DFT results

When isopropanol adsorbed on clean Cu(111) (surface cell area 0.88 nm²) is calculated with transition-state theory on rev-vdW-DF2//r2SCAN+rVV10 (remark: this method missed its lab check on desorption), the Arrhenius activation energy of molecular desorption (250 °C) is 0.43 eV, the log10 of the rate constant of molecular desorption in s⁻¹ (150 °C) is 11.1, the log10 of the rate constant of molecular desorption in s⁻¹ (250 °C) is 12.1, the log10 of the rate constant of molecular desorption in s⁻¹ (350 °C) is 12.7 and the log10 of the rate constant of molecular desorption in s⁻¹ (450 °C) is 13.2.
When MoO2Cl2/fluorinated rutile-TiO2(110) (F_t 5.2 nm⁻², F_br 5.2 nm⁻²) (adsorbed as the whole molecule, 0.87 per square nanometre) is calculated with ωB97M-V//r2SCAN+rVV10 (remark: not checked against measurements; depends on the slab's thickness; the surface is metastable, as it has a lower form), the adsorption energy (negative if bound) is -0.45 eV.
We ran r2SCAN ΔSCF on r2SCAN+rVV10 geometries on a surface W atom (bonded to 10 W, and to Cl of the adsorbate; level with the adsorbate-free surface's top heavy atom; one of 9 alike) beside reacted MoCl5 (split into Cl2Mo (on W) and 3 × Cl (on W)) on clean W(110) (coverage 0.88 × 10¹⁴ cm⁻²) (remark: its lab check passed, but had no case like this; other products may be lower) and found that its core-level W 4f7/2 binding energy (from the Fermi level, calibrated to one measured line) is 31.17 eV, its core-level W 4f7/2 binding-energy shift (relative to the substrate's own line) is -0.22 eV, its initial-state part of the W 4f7/2 shift (relative to the substrate's own line) is -0.02 eV and its final-state (screening) part of the W 4f7/2 shift (relative to the substrate's own line) is -0.20 eV.
When CH3CH2I* dissociation to C2H5* + I* at the (111) surface of rhodium is calculated with harmonic transition-state theory on optB88-vdW//rev-vdW-DF2 (remark: the same calculation in rev-vdW-DF2 missed its lab check on barriers), the log10 of the forward rate constant in s⁻¹ (200 °C) is 9.5, the log10 of the forward rate constant in s⁻¹ (300 °C) is 10.1, the log10 of the forward rate constant in s⁻¹ (400 °C) is 10.6, the log10 of the backward rate constant in s⁻¹ (300 °C, per site at unit coverages) is -0.7 and the log10 of the reaction probability per collision from the gas (300 °C) is 0.0.
When dissociative electron attachment to gas-phase ReCl5 yielding ReCl4⁻ + Cl is calculated with ωB97M-V//ωB97X-D3(BJ) (remark: not checked against measurements; far from the other functionals), the thermochemical threshold energy at 0 K is -1.11 eV.
When a C atom (in C9H17HfN2O3; bonded to H and 2 C; C-C 1.34 to 1.49 Å) of the adsorbed product of the step O-Hf(C5H5)(NMe2)2* + O3 → O-Hf(NMe2)2(C5H5O3)* (earlier: HfCp(NMe2)3 binds at O-H and loses NMe2 as HNMe2) on α-cristobalite SiO2(101) with 4.9 Q³ silanols/nm² (coverage 0.61 × 10¹⁴ cm⁻²) is calculated with HSE06 ΔSCF on r2SCAN+rVV10 geometries (remark: its lab check passed, but had no case like this; the product may have lower forms), the core-level C 1s binding energy (from the vacuum level of the adsorbate-free surface, calibrated to one measured line) is 289.38 eV.
We ran LAK on r2SCAN geometries on a Ga atom (bonded to 4 O; 2.99 Å from the defect) at interstitial H (charge -1; as H on metal; nearest metals Zn at 1.7 Å, Zn at 1.7 Å, In at 2.8 Å, Ga at 3.0 Å and Zn at 3.4 Å) in a-InGaZnO (In:Ga:Zn = 1:1:4) (remark: such values missed their lab check; a learned potential made the glass; usually not the lowest form at this charge; the sign means little, as η is near 1) and found that its quadrupole coupling C_Q of ⁷¹Ga is -6.1 MHz.
When the gas-phase formation of IrH(acac)(CH3)(CO)2 from Ir(acac)(CO)2 and CH4 via oxidative addition (acac: acetylacetonate) is calculated with transition-state theory with Eckart tunneling on PBE0-D3(BJ)//ωB97X-D3(BJ) (remark: the same calculation in ωB97M-V missed its lab check on rates; may be far slower at low pressure), the log10 of the rate constant in cm³ molecule⁻¹ s⁻¹ (100 °C, high-pressure limit) is -35.2, the log10 of the rate constant in cm³ molecule⁻¹ s⁻¹ (200 °C, high-pressure limit) is -30.4, the log10 of the rate constant in cm³ molecule⁻¹ s⁻¹ (300 °C, high-pressure limit) is -27.2 and the log10 of the rate constant in cm³ molecule⁻¹ s⁻¹ (400 °C, high-pressure limit) is -24.9.
When the reaction O-H* + Hf(OiPr)4 → O-Hf(OiPr)3* + iPrOH (Hf(OiPr)4 = tetraisopropoxohafnium) on Cu2O(100) with 5.6 bridging OH/nm² (model of native copper oxide) (1.43 nm² slab cell, gas phase at 10 Pa) is calculated with transition-state theory on HSE06-D3(BJ)//r2SCAN+rVV10 (remark: r2SCAN+rVV10 missed its lab check on sticking probabilities; crowded by its periodic images; includes a rearrangement of the surface), the log10 of the net rate per site in s⁻¹, ignoring competing reactions (150 °C) is 4.1, the log10 of the net rate per site in s⁻¹, ignoring competing reactions (250 °C) is 4.1, the log10 of the net rate per site in s⁻¹, ignoring competing reactions (350 °C) is 4.0 and the log10 of the net rate per site in s⁻¹, ignoring competing reactions (450 °C) is 4.0.
When the (111) surface of non-polar orthorhombic (Pbcn) HfO2 (bare, lowest termination found) is calculated with r2SCAN+rVV10 (remark: not checked against measurements), the surface energy is 1.71 J/m².
When Zn on Hf's site in HfZrO4 [Pc] (polar orthorhombic phase, Hf and Zr in alternate (001) planes, charge -2) is calculated with r2SCAN (remark: such values missed their lab check), the initial-state O 1s binding-energy shift from the perfect crystal (one atom 3.2 Å from the defect's centre) is -0.25 eV and the initial-state O 1s binding-energy shift from the perfect crystal (one atom 3.6 Å from the defect's centre) is -0.28 eV.
When an O atom (bonded to 2 In and 2 Ga; 3.85 Å from the defect) at interstitial H (charge -1; as H on metal; nearest metals In at 1.8 Å, In at 2.2 Å, Ga at 2.3 Å, In at 2.6 Å and Ga at 3.5 Å) in amorphous In-Ga oxide (In:Ga = 2:1) is calculated with HSE06 on r2SCAN geometries (remark: such values missed their lab check; a learned potential made the glass; usually not the lowest form at this charge), the quadrupole coupling C_Q of ¹⁷O is -3.18 MHz.